Ni₂Pd₂Au₃In₂ [No. 1], Cm order
functional: r²SCAN+rVV10
density of states within about 0.4 eV of the Fermi energy: 0.532 states/eV per atom

V₂Se₅ [No. 11]
functional: BEEF-vdW
net magnetic moment μ: 0.18 μB per atom

La₂CuN₃ [No. 71], +2.4% biaxial strain in the (100) plane, other dimensions held
functional: PBEsol
density of states within about 0.2 eV of the Fermi energy: 0.693 states/eV per atom
max. atomic spin moment m_s: 0.098 Bohr magnetons
strain energy: 18.52 meV/atom
mean in-plane stress (negative in compression): 7.926 GPa

HfSn₃O₈ [No. 3], at 6 GPa
functional: r2SCAN
electron band mass: 0.31 m₀

InAl3N3P [Cm]
functional: HSE06
volume per atom: 15.1 A^3/atom

RbCrI₃ [No. 12]
functional: mBJ
net magnetic moment μ: 0.80 μB per atom

MgWN2 [P63/mmc], +2% biaxial strain in the (0001) plane
functional: HSE06
strain perpendicular to the (0001) plane: -0.629 %

PuCo₂Si₂ [No. 69], +0.75% uniaxial strain along [100]
functional: r2SCAN
net magnetic moment μ: 0.02 μB per atom

CdGeAs₂ [No. 115]
functional: PBEsol
ρ: 5.512 g cm⁻³
⟨d_NN⟩: 2.515 Å
unit-cell edge length a: 4.075 Å
c-axis lattice parameter: 6.075 Å
average distance from the Cd site to its 4 nearest neighbors: 2.596 Å
measured: CdGeAs2 (amorphous): density 5.35 g/cm³ (melt-quenched glass)

AgNi8In3 [R3m], on the lattice of AgCu8In3
functional: r2SCAN
net magnetic moment μ: 0.26 μB per atom

Hf3Zr3PtCu [R3]
functional: r²SCAN+rVV10
heat of formation: -0.26 eV/atom

Ti₃Ni₄ [No. 139], on the lattice of Ti3Pd4
functional: PBEsol
density of states within about 0.2 eV of the Fermi energy: 1.032 states/eV per atom
polycrystalline shear modulus in the Voigt-Reuss-Hill approximation: 37.98 GPa
modulus of elasticity (Hill average): 92.46 GPa
C11: 94.54 GPa
C12: 52.78 GPa
C13: 26.20 GPa

PuSb [No. 123]
functional: PBEsol
unit-cell edge length a: 3.452 Å
c-axis lattice parameter: 4.191 Å
ρ: 12.17 g cm⁻³
⟨d_NN⟩: 3.217 Å
measured: PuSb (fcc, Fm-3m): density 9.86 g/cm³

Mg6GeO8 [Fm-3m], -0.8% biaxial strain in the (001) plane
functional: DD-r²SCANH
computed E_gap: 8.10 eV

HfTaSiGe [No. 11]
functional: PBEsol+SOC
density of states within about 0.2 eV of the Fermi energy: 0.430 states/eV per atom

Fe₂NiSn₃ [No. 65]
functional: r2SCAN
unit-cell edge length a: 5.201 Å
lattice parameter b: 9.387 Å
c-axis lattice parameter: 4.444 Å
ρ: 8.060 g cm⁻³
⟨d_NN⟩: 2.633 Å